Relaxed structures from a DFT study of Cd on Al's site at the Sb core of the 90° Shockley partial in AlSb (F-43m)

They can include metastable forms and reference structures, such as a clean host or a free molecule. Learned potentials proposed many of the starting structures, and made any amorphous part.

The defect in the dipole's cell (Al287CdSb288, charge -2, net moment 1 μB), relaxed in r2SCAN:
576
Lattice="21.3824 -21.4636 0.0156 23.9224 21.4636 -0.0279 0 0 17.4789" pbc="T T T"
Al 24.745 -17.433 0.013
Sb 24.636 -14.756 0.01
Al 19.6 -13.849 0.009
Al 27.124 -13.815 0.005
Sb 11.956 -11.17 0.015
Sb 19.563 -11.168 0.009
Sb 27.092 -11.153 0.006
Al 22.089 -10.28 0.009
Sb 22.12 -7.603 0.013
Sb 29.624 -7.614 0.008
Al 9.37 -6.665 0.015
Al 17.091 -6.69 0.003
Al 24.644 -6.702 0.011
Al 32.136 -6.736 0.026
Sb 32.191 -4.075 0.029
Sb 9.275 -3.986 0.018
Sb 17.22 -4.014 -0.001
Sb 24.762 -4.028 0.015
Al 4.174 -3.118 0.01
Al 19.787 -3.129 0.008
Al 27.285 -3.114 0.008
Sb 20.155 -0.468 0.004
Al 1.235 0.454 0.021
Al 22.682 0.454 -0.004
Sb 23.033 3.119 0.008
Sb 30.691 3.078 0.006
Sb 38.593 3.096 0.002
Sb 15.637 3.261 -0.002
Al 25.578 4.025 0.011
Al 18.131 4.077 0.009
Sb 18.207 6.731 0.011
Sb 25.695 6.705 0.007
Sb 33.32 6.652 0.01
Al 20.709 7.611 0.006
Al 28.235 7.593 0.013
Al 35.865 7.579 -0.009
Sb 13.215 10.257 -0.011
Sb 20.731 10.278 0.006
Sb 28.268 10.278 0.002
Al 15.719 11.128 0.031
Al 23.234 11.184 -0.003
Al 30.801 11.177 0.01
Sb 23.19 13.86 -0.011
Sb 30.771 13.864 -0.007
Al 18.181 14.676 -0.014
Al 25.7 14.759 -0.013
Sb 25.584 17.436 -0.025
Al 20.542 18.314 -0.023
Sb 3.787 -0.451 0.092
Al 8.661 0.434 0.062
Al 33.31 3.937 0.076
Sb 15.688 13.784 0.073
Al 34.715 -3.253 0.168
Al 15.092 0.674 0.324
Sb 35.207 -0.656 0.628
Al 12.729 0.665 1.406
Sb 37.857 -0.665 1.877
Sb 13.32 -3.889 2.021
Al 13.26 -6.594 2.117
Sb 31.216 -0.55 2.136
Sb 11.94 3.174 2.061
Al 7.068 4.081 2.141
Al 9.478 7.639 2.124
Sb 18.486 -18.322 2.185
Al 20.996 -17.422 2.193
Sb 20.871 -14.748 2.192
Sb 28.368 -14.722 2.172
Al 15.766 -13.862 2.19
Al 23.384 -13.858 2.193
Sb 15.758 -11.164 2.187
Sb 23.34 -11.185 2.191
Sb 30.831 -11.175 2.172
Al 18.296 -10.27 2.197
Al 25.848 -10.282 2.194
Al 33.35 -10.349 2.187
Al 10.694 -10.231 2.206
Sb 33.336 -7.706 2.193
Sb 18.331 -7.583 2.205
Sb 25.868 -7.616 2.194
Sb 10.707 -7.516 2.197
Al 20.874 -6.701 2.201
Al 28.38 -6.734 2.189
Sb 28.461 -4.071 2.189
Sb 5.494 -3.992 2.203
Sb 21 -4.023 2.211
Al 38.24 -3.291 2.174
Al 30.962 -3.184 2.198
Al 15.966 -3.067 2.165
Al 23.543 -3.117 2.2
Al 8.02 -3.038 2.242
Sb 23.853 -0.448 2.206
Al 19.038 0.439 2.227
Al 26.401 0.463 2.167
Al 42.806 0.475 2.152
Sb 4.609 3.118 2.18
Sb 19.3 3.112 2.195
Sb 26.835 3.124 2.194
Al 21.812 4.02 2.198
Al 29.428 3.989 2.196
Al 37.192 3.95 2.176
Al 14.387 4.15 2.154
Sb 21.933 6.696 2.192
Sb 29.508 6.685 2.195
Sb 37.157 6.66 2.169
Sb 14.454 6.792 2.188
Al 16.969 7.603 2.195
Al 24.448 7.607 2.191
Al 32.068 7.558 2.218
Sb 16.978 10.257 2.206
Sb 24.487 10.288 2.185
Sb 32.092 10.271 2.193
Al 19.474 11.158 2.19
Al 27.009 11.191 2.185
Sb 19.431 13.825 2.184
Sb 26.981 13.874 2.176
Al 21.921 14.74 2.175
Al 29.505 14.788 2.181
Sb 21.804 17.413 2.16
Al 24.29 18.328 2.159
Sb 23.943 21.001 2.169
Al 35.823 -6.824 2.295
Sb 16.543 -0.448 2.26
Al 5.108 0.462 2.25
Sb 34.6 3.148 2.281
Sb 35.767 -4.175 2.414
Sb 7.709 -0.364 2.413
Cd 33.735 0.523 2.692
Sb 12.77 -0.403 3.937
Al 38.881 0.444 4.17
Sb 14.504 -7.515 4.34
Al 12.163 -2.999 4.266
Sb 41.484 -0.457 4.261
Al 30.078 0.423 4.278
Sb 15.554 3.111 4.319
Sb 38.561 3.113 4.336
Al 41.097 4.025 4.334
Al 10.739 4.122 4.27
Sb 10.723 6.777 4.297
Sb 25.566 17.421 4.345
Al 20.541 18.339 4.332
Sb 22.256 -18.334 4.377
Al 24.755 -17.432 4.382
Sb 17.068 -14.755 4.369
Sb 24.63 -14.762 4.378
Al 19.596 -13.861 4.376
Al 27.129 -13.864 4.373
Sb 11.96 -11.177 4.386
Sb 19.565 -11.18 4.376
Sb 27.076 -11.2 4.375
Al 22.09 -10.288 4.377
Al 29.581 -10.325 4.363
Al 14.486 -10.225 4.363
Sb 29.57 -7.677 4.375
Sb 22.126 -7.612 4.379
Al 32.09 -6.885 4.379
Al 17.068 -6.656 4.388
Al 24.647 -6.705 4.379
Al 9.452 -6.54 4.387
Sb 32.061 -4.258 4.367
Sb 39.48 -4.102 4.381
Sb 17.162 -3.969 4.401
Sb 24.767 -4.032 4.38
Sb 9.482 -3.808 4.392
Al 4.148 -3.13 4.376
Al 19.752 -3.11 4.394
Al 27.29 -3.13 4.374
Sb 3.784 -0.459 4.373
Sb 27.555 -0.458 4.373
Al 15.269 0.425 4.418
Al 1.259 0.462 4.353
Al 22.676 0.455 4.423
Sb 23.042 3.121 4.384
Sb 30.689 3.069 4.394
Sb 8.244 3.259 4.359
Al 18.059 4.001 4.371
Al 25.585 4.031 4.375
Sb 18.175 6.674 4.376
Sb 25.708 6.715 4.374
Sb 33.319 6.655 4.441
Al 13.218 7.645 4.37
Al 20.681 7.577 4.374
Al 28.248 7.612 4.371
Al 35.87 7.571 4.364
Sb 20.716 10.25 4.369
Sb 13.209 10.291 4.376
Sb 28.294 10.306 4.367
Al 15.73 11.109 4.395
Al 23.219 11.167 4.369
Al 30.83 11.225 4.369
Sb 15.712 13.754 4.426
Sb 23.181 13.843 4.359
Sb 30.839 13.933 4.359
Al 18.183 14.695 4.375
Al 25.688 14.746 4.358
Sb 20.125 -0.448 4.474
Al 33.322 3.942 4.463
Al 34.48 -3.296 4.621
Al 8.826 0.67 4.697
Sb 33.947 -0.718 5.231
Al 11.184 0.657 5.784
Sb 31.308 -0.683 6.369
Sb 37.901 -0.51 6.425
Al 42.771 0.457 6.449
Sb 11.914 3.17 6.437
Sb 18.464 -18.334 6.549
Sb 15.769 -11.152 6.543
Sb 30.832 -11.182 6.548
Al 13.255 -6.595 6.547
Sb 13.309 -3.888 6.541
Al 38.215 -3.192 6.542
Al 14.408 4.04 6.516
Al 29.405 4.014 6.548
Sb 14.438 6.707 6.537
Sb 37.191 6.698 6.545
Al 9.484 7.625 6.5
Sb 19.442 13.797 6.544
Sb 26.969 13.855 6.541
Al 21.922 14.746 6.539
Al 29.491 14.76 6.539
Sb 21.807 17.424 6.518
Al 24.295 18.339 6.526
Sb 23.955 21.016 6.503
Al 20.982 -17.435 6.56
Sb 20.862 -14.758 6.564
Sb 28.365 -14.716 6.575
Al 23.377 -13.867 6.565
Al 15.794 -13.844 6.554
Sb 23.332 -11.192 6.566
Al 18.307 -10.27 6.559
Al 25.841 -10.292 6.559
Al 33.342 -10.327 6.579
Al 10.695 -10.232 6.569
Sb 33.333 -7.682 6.587
Sb 18.346 -7.589 6.556
Sb 25.858 -7.626 6.566
Sb 10.705 -7.519 6.569
Al 35.848 -6.871 6.63
Al 28.372 -6.761 6.564
Al 20.887 -6.705 6.564
Sb 28.427 -4.102 6.572
Sb 5.468 -4.028 6.552
Sb 21.019 -4.03 6.563
Al 30.942 -3.311 6.554
Al 7.98 -3.063 6.557
Al 23.564 -3.121 6.57
Al 15.921 -3.035 6.609
Sb 23.915 -0.456 6.588
Al 18.817 0.45 6.641
Al 4.896 0.452 6.6
Al 26.441 0.474 6.577
Sb 4.603 3.128 6.557
Sb 19.271 3.105 6.564
Sb 26.829 3.138 6.566
Al 21.797 4.01 6.562
Al 37.274 4.006 6.561
Al 7.071 4.088 6.571
Sb 21.924 6.69 6.56
Sb 29.498 6.704 6.563
Al 16.947 7.571 6.56
Al 24.443 7.596 6.557
Al 32.043 7.608 6.59
Sb 16.971 10.23 6.573
Sb 24.482 10.276 6.553
Sb 32.082 10.306 6.566
Al 19.471 11.133 6.553
Al 27.004 11.174 6.551
Sb 35.815 -4.231 6.69
Sb 7.381 -0.442 6.654
Sb 34.743 3.077 6.67
Sb 16.207 -0.364 6.781
Al 35.463 0.476 6.997
Sb 11.151 -0.429 8.296
Al 11.792 -3.028 8.627
Al 39.136 0.426 8.582
Al 10.751 4.105 8.635
Sb 22.248 -18.337 8.747
Sb 24.637 -14.755 8.75
Sb 17.068 -14.749 8.744
Al 27.125 -13.814 8.746
Sb 27.094 -11.151 8.747
Al 14.495 -10.262 8.734
Al 29.607 -10.276 8.733
Sb 14.537 -7.567 8.708
Sb 29.627 -7.611 8.75
Al 17.092 -6.691 8.745
Sb 39.483 -4.132 8.699
Sb 17.222 -4.014 8.742
Al 4.174 -3.117 8.748
Sb 27.749 -0.453 8.699
Sb 41.654 -0.47 8.671
Al 30.35 0.435 8.676
Sb 8.307 3.122 8.724
Sb 30.7 3.103 8.721
Sb 38.585 3.077 8.735
Sb 15.636 3.262 8.738
Al 41.104 4.031 8.72
Al 18.129 4.079 8.75
Sb 18.205 6.733 8.75
Sb 25.693 6.708 8.748
Sb 10.715 6.758 8.682
Al 13.222 7.604 8.721
Al 20.707 7.614 8.745
Al 35.87 7.574 8.732
Sb 13.214 10.254 8.733
Sb 20.729 10.28 8.744
Sb 28.268 10.276 8.743
Al 23.232 11.186 8.736
Sb 23.19 13.862 8.727
Sb 30.769 13.866 8.736
Al 18.186 14.67 8.72
Al 25.7 14.76 8.726
Sb 25.584 17.436 8.713
Al 20.549 18.312 8.706
Al 24.746 -17.432 8.753
Al 19.596 -13.853 8.75
Sb 11.957 -11.175 8.757
Sb 19.562 -11.17 8.75
Al 22.09 -10.279 8.751
Sb 22.127 -7.6 8.755
Al 9.369 -6.665 8.757
Al 24.652 -6.699 8.755
Al 32.142 -6.746 8.77
Sb 32.198 -4.074 8.772
Sb 9.275 -3.986 8.758
Sb 24.781 -4.02 8.761
Al 19.79 -3.127 8.753
Al 27.313 -3.115 8.761
Sb 3.786 -0.451 8.829
Sb 20.161 -0.466 8.752
Al 8.662 0.433 8.802
Al 1.235 0.454 8.755
Al 22.691 0.455 8.753
Sb 23.035 3.121 8.75
Al 33.311 3.944 8.801
Al 25.579 4.029 8.752
Sb 33.325 6.654 8.762
Al 28.234 7.59 8.751
Al 15.728 11.097 8.762
Al 30.798 11.18 8.755
Sb 15.706 13.745 8.795
Al 34.731 -3.291 8.917
Al 15.087 0.676 9.065
Sb 35.284 -0.682 9.412
Al 12.726 0.666 10.147
Sb 37.899 -0.676 10.668
Sb 13.318 -3.89 10.76
Sb 11.939 3.175 10.802
Sb 18.487 -18.323 10.923
Al 20.998 -17.42 10.932
Sb 20.874 -14.746 10.931
Sb 28.368 -14.721 10.913
Al 15.752 -13.89 10.931
Al 23.387 -13.852 10.932
Sb 15.75 -11.184 10.927
Sb 23.348 -11.177 10.932
Sb 30.83 -11.174 10.914
Al 18.29 -10.279 10.937
Al 25.858 -10.268 10.935
Al 33.347 -10.347 10.931
Al 10.694 -10.234 10.947
Sb 33.333 -7.702 10.945
Sb 18.332 -7.589 10.945
Sb 25.89 -7.597 10.936
Sb 10.706 -7.518 10.937
Al 20.877 -6.702 10.942
Al 28.406 -6.705 10.934
Al 13.259 -6.596 10.857
Sb 5.492 -3.991 10.943
Sb 28.516 -4.03 10.942
Al 38.272 -3.316 10.911
Al 15.963 -3.067 10.904
Al 23.559 -3.112 10.944
Sb 31.367 -0.482 10.932
Sb 23.918 -0.446 10.934
Al 26.494 0.454 10.9
Al 42.802 0.472 10.874
Sb 4.609 3.118 10.92
Sb 19.299 3.116 10.936
Sb 26.847 3.124 10.928
Al 37.179 3.889 10.917
Al 21.812 4.024 10.938
Al 29.435 3.982 10.942
Al 7.068 4.081 10.881
Al 14.385 4.15 10.895
Sb 37.136 6.614 10.91
Sb 21.93 6.7 10.931
Sb 29.511 6.678 10.931
Sb 14.454 6.791 10.929
Al 9.477 7.639 10.865
Al 16.969 7.6 10.937
Al 24.446 7.61 10.932
Sb 16.98 10.252 10.949
Sb 24.485 10.29 10.925
Sb 32.091 10.27 10.935
Al 19.473 11.158 10.929
Al 27.007 11.19 10.925
Sb 19.432 13.825 10.922
Sb 26.979 13.874 10.916
Al 21.922 14.74 10.913
Al 29.502 14.791 10.921
Sb 21.803 17.412 10.896
Al 24.29 18.328 10.896
Sb 23.939 21.001 10.899
Al 35.844 -6.892 11.013
Sb 21.011 -4.022 10.951
Al 31.039 -3.156 10.968
Al 8.018 -3.037 10.981
Sb 16.539 -0.448 10.999
Al 19.032 0.443 10.966
Al 5.107 0.462 10.988
Sb 34.539 3.048 11.03
Al 32.067 7.557 10.964
Sb 35.826 -4.258 11.105
Sb 7.708 -0.364 11.152
Al 33.864 0.446 11.327
Sb 12.767 -0.403 12.677
Al 12.161 -3 13.004
Sb 41.517 -0.46 13.001
Al 38.929 0.446 12.953
Al 10.738 4.123 13.011
Sb 10.723 6.778 13.037
Sb 22.258 -18.332 13.115
Al 24.757 -17.428 13.121
Sb 17.068 -14.758 13.11
Sb 24.634 -14.757 13.117
Al 19.596 -13.86 13.115
Al 27.133 -13.856 13.113
Sb 11.959 -11.188 13.123
Sb 19.567 -11.179 13.115
Sb 27.084 -11.189 13.116
Al 22.094 -10.284 13.116
Al 29.588 -10.306 13.105
Al 14.484 -10.232 13.102
Sb 29.586 -7.653 13.12
Sb 22.136 -7.607 13.118
Sb 14.503 -7.52 13.078
Al 32.1 -6.833 13.128
Al 17.067 -6.658 13.126
Al 24.658 -6.696 13.12
Al 9.45 -6.54 13.126
Sb 32.12 -4.198 13.146
Sb 39.489 -4.107 13.134
Sb 17.162 -3.97 13.137
Sb 24.791 -4.023 13.12
Sb 9.48 -3.808 13.131
Al 4.144 -3.129 13.116
Al 19.753 -3.109 13.128
Al 27.32 -3.116 13.13
Sb 3.781 -0.458 13.11
Sb 27.645 -0.451 13.113
Al 1.256 0.463 13.087
Al 22.692 0.454 13.138
Sb 15.554 3.111 13.058
Sb 23.048 3.121 13.118
Sb 38.56 3.107 13.084
Sb 8.243 3.26 13.098
Al 18.058 4.004 13.112
Al 25.593 4.027 13.115
Al 41.098 4.023 13.073
Sb 18.173 6.677 13.122
Sb 25.708 6.712 13.11
Al 13.218 7.646 13.11
Al 20.68 7.579 13.115
Al 28.249 7.606 13.112
Al 35.87 7.558 13.107
Sb 13.21 10.291 13.117
Sb 20.714 10.252 13.11
Sb 28.294 10.301 13.104
Al 15.733 11.103 13.14
Al 23.218 11.168 13.11
Al 30.828 11.227 13.108
Sb 23.178 13.845 13.1
Sb 30.836 13.934 13.097
Al 18.186 14.691 13.117
Al 25.686 14.746 13.097
Sb 25.563 17.422 13.084
Al 20.549 18.333 13.074
Sb 20.135 -0.448 13.2
Al 15.266 0.425 13.156
Al 30.199 0.405 13.164
Sb 30.676 3.075 13.152
Al 33.297 3.912 13.24
Sb 33.325 6.63 13.172
Sb 15.717 13.746 13.175
Al 34.588 -3.307 13.269
Al 8.824 0.67 13.437
Sb 34.252 -0.713 13.663
Al 11.183 0.657 14.523
Sb 37.981 -0.502 15.202
Al 42.787 0.46 15.197
Sb 11.914 3.17 15.177
Al 9.485 7.629 15.238
Sb 23.966 21.016 15.244
Sb 18.466 -18.333 15.288
Al 20.983 -17.433 15.298
Sb 20.866 -14.755 15.302
Sb 28.366 -14.714 15.313
Al 23.381 -13.861 15.303
Al 15.791 -13.848 15.296
Sb 15.767 -11.156 15.282
Sb 23.339 -11.185 15.304
Sb 30.834 -11.177 15.286
Al 18.305 -10.271 15.297
Al 25.849 -10.279 15.298
Al 33.343 -10.317 15.316
Al 10.694 -10.234 15.305
Sb 33.335 -7.672 15.326
Sb 18.344 -7.591 15.293
Sb 25.875 -7.61 15.306
Sb 10.705 -7.52 15.306
Al 20.885 -6.705 15.299
Al 28.389 -6.723 15.307
Al 13.255 -6.596 15.283
Sb 28.485 -4.062 15.319
Sb 5.466 -4.027 15.291
Sb 21.016 -4.031 15.296
Sb 13.308 -3.888 15.278
Al 30.987 -3.158 15.312
Al 38.224 -3.184 15.295
Al 7.979 -3.062 15.296
Al 23.56 -3.121 15.3
Al 15.921 -3.035 15.345
Sb 31.491 -0.559 15.262
Sb 23.909 -0.458 15.305
Al 4.892 0.452 15.339
Al 26.434 0.468 15.29
Sb 4.603 3.129 15.296
Sb 19.273 3.105 15.301
Sb 26.83 3.133 15.306
Al 14.408 4.04 15.255
Al 21.8 4.008 15.298
Al 29.408 4.013 15.321
Al 37.259 3.994 15.308
Al 7.071 4.09 15.31
Sb 14.439 6.707 15.276
Sb 21.925 6.688 15.298
Sb 29.498 6.704 15.304
Sb 37.189 6.689 15.288
Al 16.945 7.578 15.306
Al 24.445 7.594 15.296
Al 32.045 7.601 15.323
Sb 16.968 10.239 15.327
Sb 24.482 10.275 15.291
Sb 32.083 10.301 15.297
Al 19.47 11.134 15.296
Al 27.005 11.173 15.289
Sb 19.44 13.798 15.29
Sb 26.968 13.854 15.28
Al 21.92 14.746 15.283
Al 29.49 14.76 15.278
Sb 21.804 17.424 15.267
Al 24.294 18.338 15.269
Al 35.846 -6.847 15.367
Sb 35.815 -4.208 15.425
Sb 7.379 -0.442 15.393
Al 18.821 0.448 15.369
Sb 34.734 3.042 15.414
Sb 16.21 -0.365 15.515
Al 35.511 0.438 15.66
Sb 11.151 -0.429 17.036
Al 39.182 0.451 17.348
Sb 14.536 -7.565 17.445
Al 11.792 -3.027 17.365
Sb 41.683 -0.467 17.423
Al 30.197 0.411 17.396
Al 10.751 4.107 17.374
Sb 10.716 6.759 17.42
Sb 22.247 -18.337 17.487
Sb 17.074 -14.74 17.485
Al 14.495 -10.259 17.471
Al 29.605 -10.276 17.47
Sb 39.474 -4.13 17.456
Sb 27.624 -0.451 17.464
Sb 8.308 3.123 17.463
Al 41.107 4.04 17.458
Al 13.223 7.607 17.459
